First-principles data

protolytic ligand exchange Hf(N(CH3)2)4 + HI → Hf(N(CH3)2)3I + HN(CH3)2 in the gas phase / ωB97X-D3(BJ) / ΔS_r(T = 298 K, P = 1 bar) 8.9 J/(mol K) / reaction zero-point energy change ΔE_ZPE 20.8 kJ mol⁻¹
vapor-phase ligand metathesis of Rh(CH2CHCH2)(CO)2 with SiCl(CH3)3 giving RhCl(CO)2 and Si(CH2CHCH2)(CH3)3 / ωB97X-D3(BJ) / ΔS_r(T = 298 K, P = 1 bar) 32.9 J/(mol K) / reaction zero-point energy change ΔE_ZPE -2.0 kJ mol⁻¹
silylation channel of the gas-phase WBr5 + SiH2Cl2 reaction leading to W(SiHCl2)Br4 + HBr / ωB97X-D3(BJ) (remark: an atom bridges the metal and another atom in the product) / ΔS_r(T = 298 K, P = 1 bar) -22.3 J/(mol K) / reaction zero-point energy change ΔE_ZPE -5.2 kJ mol⁻¹
the gas-phase abstraction Ru(acac)2(CO)2 + CH3 → Ru(CH3C(O)CHC(CH2)O)(acac)(CO)2 + CH4, acac: acetylacetonate / ωB97X-D3(BJ) / ΔS_r(T = 298 K, P = 1 bar) -7.0 J/(mol K) / reaction zero-point energy change ΔE_ZPE 4.8 kJ mol⁻¹
reaction of WH3Cl2 with H2 to form WH4Cl and HCl in the gas phase / ωB97X-D3(BJ) / ΔS_r(T = 298 K, P = 1 bar) 28.5 J/(mol K) / reaction zero-point energy change ΔE_ZPE 4.0 kJ mol⁻¹
silylation channel of the gas-phase CuI + Si2Cl6 reaction leading to Cu(SiCl3) + SiCl3I / ωB97X-D3(BJ) / ΔS_r(T = 298 K, P = 1 bar) 22.2 J/(mol K) / reaction zero-point energy change ΔE_ZPE -0.7 kJ mol⁻¹
the gas-phase addition OsO4 + HI → OsO3(OH)I / ωB97X-D3(BJ) / ΔS_r(T = 298 K, P = 1 bar) -125.0 J/(mol K) / reaction zero-point energy change ΔE_ZPE 17.9 kJ mol⁻¹
gas-phase ligand exchange CoCl2 + SiH3N(CH3)2 → Co(N(CH3)2)Cl + SiH3Cl / ωB97X-D3(BJ) / ΔS_r(T = 298 K, P = 1 bar) 14.5 J/(mol K) / reaction zero-point energy change ΔE_ZPE -3.3 kJ mol⁻¹
gas-phase reaction Ti(NEt2)(OMe)3 → Ti(OMe)3 + NEt2 / PBE0-D3(BJ) (remark: not checked against measurements) / reaction entropy change at 298 K, 1 bar 199 J/(mol K)
gas-phase insertion TaH3Cp2 + SiH2 → TaH2(SiH3)Cp2 / ωB97X-D3(BJ) / ΔS_r(T = 298 K, P = 1 bar) -155.0 J/(mol K) / reaction zero-point energy change ΔE_ZPE 18.0 kJ mol⁻¹
vapor-phase ligand metathesis of GeCl4 with GeH4 giving GeHCl3 and GeH3Cl / ωB97X-D3(BJ) / ΔS_r(T = 298 K, P = 1 bar) 28.0 J/(mol K) / reaction zero-point energy change ΔE_ZPE 4.1 kJ mol⁻¹
gas-phase ligand exchange Al(CH3CH(CH3)O)(CH3)2 + GeH4 → AlH(CH3)2 + GeH3OCH(CH3)2 / ωB97X-D3(BJ) / ΔS_r(T = 298 K, P = 1 bar) 20.0 J/(mol K) / reaction zero-point energy change ΔE_ZPE -1.3 kJ mol⁻¹
gas-phase reaction of GaF3 with CH3C(O)OH to form Ga(CH3C(O)O)F2 by proton transfer and HF elimination / ωB97X-D3(BJ) / ΔS_r(T = 298 K, P = 1 bar) -29.7 J/(mol K) / reaction zero-point energy change ΔE_ZPE -6.3 kJ mol⁻¹
reaction of GeH4 with CH3CH2OH to form GeH3OCH2CH3 and H2 in the gas phase / ωB97X-D3(BJ) / ΔS_r(T = 298 K, P = 1 bar) -21.4 J/(mol K) / reaction zero-point energy change ΔE_ZPE -15.7 kJ mol⁻¹
the gas-phase ligand exchange Pt(MeCp)(CH3)3 + BCl3 → Pt(MeCp)(CH3)2Cl + BCl2CH3 / ωB97X-D3(BJ) / ΔS_r(T = 298 K, P = 1 bar) 11.9 J/(mol K)
vapor-phase oxidative insertion of the acetylacetonate complex Cu(acac) into HI yielding CuH(acac)I, acac: acetylacetonate / ωB97X-D3(BJ) (remark: a species has a lower, rearranged form; a species is a high-lying triplet, not what would really form) / ΔS_r(T = 298 K, P = 1 bar) -116.1 J/(mol K) / reaction zero-point energy change ΔE_ZPE -3.6 kJ mol⁻¹
gas-phase reaction Al(CH3CH(CH3)O)(CH3)2 + B(OH)(OSiH3)2 → Al(OB(OSiH3)2)(CH3)2 + CH3CH(CH3)OH, second reactant: a molecular model of boron's hydroxyl; surface modeled: silica / ωB97X-D3(BJ) (remark: the new group bends back onto the metal, which a surface may not allow) / ΔS_r(T = 298 K, P = 1 bar) -22.3 J/(mol K) / reaction zero-point energy change ΔE_ZPE -0.1 kJ mol⁻¹
gas-phase reaction CrCp2 + NH3 → CrCp(NH2) + CpH / PBE0-D3(BJ) (remark: not checked against measurements; a ground state's spin is unsure) / reaction entropy change at 298 K, 1 bar 70 J/(mol K)
vapor-phase ligand metathesis of SiH2I2 with SiH(CH3)3 giving SiH3I and SiI(CH3)3 / ωB97X-D3(BJ) / ΔS_r(T = 298 K, P = 1 bar) -4.8 J/(mol K) / reaction zero-point energy change ΔE_ZPE -0.9 kJ mol⁻¹
the gas-phase oxidative addition RuH2(PF3)3 + HI → RuH3I(PF3)3 / ωB97X-D3(BJ) (remark: a species has a lower, rearranged form) / ΔS_r(T = 298 K, P = 1 bar) -169.7 J/(mol K) / reaction zero-point energy change ΔE_ZPE 10.7 kJ mol⁻¹
gas-phase reaction Sr(C5Me5)2 → Sr(C5Me5) + C5Me5 / PBE0-D3(BJ) (remark: not checked against measurements) / reaction entropy change at 298 K, 1 bar 172 J/(mol K)
reaction of ScCl3 with CH3OH to form Sc(CH3O)Cl2 and HCl in the gas phase / ωB97X-D3(BJ) / ΔS_r(T = 298 K, P = 1 bar) -2.1 J/(mol K)
vapor-phase ligand metathesis of TiI4 with Ga(CH3)3 giving Ti(CH3)I3 and Ga(CH3)2I / ωB97X-D3(BJ) / ΔS_r(T = 298 K, P = 1 bar) 22.5 J/(mol K) / reaction zero-point energy change ΔE_ZPE -0.6 kJ mol⁻¹
the gas-phase protolysis MoH(O)2Cl + H2 → MoH2(O)2 + HCl / ωB97X-D3(BJ) / ΔS_r(T = 298 K, P = 1 bar) 16.4 J/(mol K) / reaction zero-point energy change ΔE_ZPE 5.6 kJ mol⁻¹
gas-phase ligand exchange TiCpCl3 + AlH3 → TiHCl3 + AlH2Cp / ωB97X-D3(BJ) / ΔS_r(T = 298 K, P = 1 bar) 28.4 J/(mol K) / reaction zero-point energy change ΔE_ZPE -0.5 kJ mol⁻¹
the gas-phase ligand exchange NiHCl + AlH3 → NiH2 + AlH2Cl / ωB97X-D3(BJ) (remark: a ground state's spin is unsure) / ΔS_r(T = 298 K, P = 1 bar) 1.5 J/(mol K) / reaction zero-point energy change ΔE_ZPE -0.9 kJ mol⁻¹
reaction of AlCl3 with CH3SH to form Al(CH3S)Cl2 and HCl in the gas phase / ωB97X-D3(BJ) / ΔS_r(T = 298 K, P = 1 bar) -5.5 J/(mol K) / reaction zero-point energy change ΔE_ZPE -3.8 kJ mol⁻¹
gas-phase reaction Ru(CH2CHCH2)2(COD) + Al(CH3)3 → Ru(CH2CHCH2)(CH3)(COD) + Al(CH2CHCH2)(CH3)2, cod: 1,5-cyclooctadiene / ωB97X-D3(BJ) / ΔS_r(T = 298 K, P = 1 bar) 33.8 J/(mol K) / reaction zero-point energy change ΔE_ZPE -4.6 kJ mol⁻¹
reaction of WBr5 with CH3OH to form W(CH3O)Br4 and HBr in the gas phase / ωB97X-D3(BJ) / ΔS_r(T = 298 K, P = 1 bar) -8.9 J/(mol K) / reaction zero-point energy change ΔE_ZPE -10.3 kJ mol⁻¹
the gas-phase protolysis SnCl2 + CH3CH2OH → Sn(CH3CH2O)Cl + HCl / ωB97X-D3(BJ) / ΔS_r(T = 298 K, P = 1 bar) -19.1 J/(mol K) / reaction zero-point energy change ΔE_ZPE -10.2 kJ mol⁻¹
vapor-phase ligand metathesis of PtF6 with GeH4 giving PtHF5 and GeH3F / ωB97X-D3(BJ) (remark: a species has a lower, rearranged form) / ΔS_r(T = 298 K, P = 1 bar) 55.0 J/(mol K) / reaction zero-point energy change ΔE_ZPE 0.9 kJ mol⁻¹
RhCp(CO)2 + PH3 → Rh(PH2)(CO)2 + CpH (gas phase) / ωB97X-D3(BJ) / ΔS_r(T = 298 K, P = 1 bar) 32.2 J/(mol K) / reaction zero-point energy change ΔE_ZPE 3.6 kJ mol⁻¹